gas-phase dissociative electron attachment e⁻ + Co(vtms)(CO)2(NO) → Co(CO)2(NO)⁻ + SiMe3(vinyl), vtms: vinyltrimethylsilane / r²SCAN-D4//ωB97X-D3(BJ) (remark: not checked against measurements) / E_th (thermochemical, 0 K) -0.55 eV
the gas-phase dissociative ionization e⁻ + Co(vtms)(CO)(NO) → Co(vtms)(NO) + CO⁺ + 2 e⁻, vtms: vinyltrimethylsilane / B2GP-PLYP-D3(BJ)//ωB97X-D3(BJ) (remark: not checked against measurements) / E_th (thermochemical, 0 K) 15.74 eV
the gas-phase dissociative ionization e⁻ + Cr(C6H6)(CO)3 → Cr(C6H6)(CO)2 + CO⁺ + 2 e⁻ / B2GP-PLYP-D3(BJ)//ωB97X-D3(BJ) (remark: not checked against measurements; the double hybrid and the other functionals disagree; a ground state's spin is unsure; spin-contaminated) / E_th (thermochemical, 0 K) 17.63 eV
gas-phase dissociative ionization e⁻ + VCl3(NMe2) → VCl3 + NMe2⁺ (rearranged) + 2 e⁻ / B2GP-PLYP-D3(BJ)//ωB97X-D3(BJ) (remark: not checked against measurements; spin-contaminated) / E_th (thermochemical, 0 K) 8.01 eV